Computed values

CdAs2 (I4122)
functional: PET-OMat-S (machine-learned potential)
lowest optical phonon frequency at Γ (imaginary shown as negative): 45.64 cm-1

CsRbPb2STe2 (Cm), +5.4% [001]/[010] shear strain
functional: DFT (PBEsol)
remark: without LO-TO splitting
highest optical phonon frequency at Γ: 234 cm-1

Au3VTe4 (P-43m)
functional: HISS
remark: without LO-TO splitting
highest optical phonon frequency at Γ: 268 cm-1

MgZnO2 (P-6m2), under uniaxial strain of +2.4% in the [1-100] direction
functional: rigid-ion Morse (force field)
cell volume per atom: 11.0 Å³ per atom

Ca3NSb (Pm-3m), pressurized to 4.5 GPa
functional: HSE06@PBE
calculated band gap: 1.21 eV

Hf2ZrRu3Fe3Si3 (Imm2)
functional: TM
ΔHf: -0.69 eV atom⁻¹

SrCd2O3 (Immm)
functional: MACE-MPA-0 (machine-learned potential)
lowest optical phonon frequency at Γ (imaginary shown as negative): -122.5 cm-1

TaZrVN3 (P3)
functional: HSE06 hybrid DFT
remark: doubtful: it includes the strain energy of another functional's geometry
ΔHf: -1.22 eV atom⁻¹

Y2O2BrI (P4mm), +2.25% [110]/[001] shear strain
functional: DFT-LDA
energy difference ΔE with respect to the unstrained lattice: 0.564 meV/atom
shear component of the stress tensor: 0.390 GPa

Y4ZrTa3As4 (C2/m)
functional: LAK
remark: doubtful: it includes the strain energy of another functional's geometry
ΔE_mix vs. I4/mmm YZrAs and I4/mmm YTaAs: 6.824 meV/atom

Al2NP (Pmc21), under uniaxial strain of -1.5% in the [010] direction
functional: WC
cell volume per atom: 14.8 Å³ per atom

Al5P2As3 (I-4m2)
functional: MGGAC
calculated smallest direct gap: 2.376 eV

TiNb2Mo (Fm-3m)
functional: HSE06 hybrid DFT
remark: doubtful: it includes the strain energy of another functional's geometry
ΔHf: 0.01 eV atom⁻¹

carbon dioxide phase I, pressurized to 2 GPa
functional: PET-OMAD-S+D3(BJ) (machine-learned potential)
lowest optical phonon frequency at Γ (imaginary shown as negative): 85.22 cm-1

MoN (P63/mmc), +2.4% biaxial strain in the (11-20) plane, other dimensions held
functional: r2SCAN meta-GGA
average nearest-neighbor distance: 2.183 Å
distance from molybdenum to the closest atom in its first coordination shell: 2.159 Å
largest Mo–ligand distance in the first coordination shell: 2.265 Å

orthorhombic Ti3Sn
functional: DFT (PBEsol)
ΔHf: -0.36 eV atom⁻¹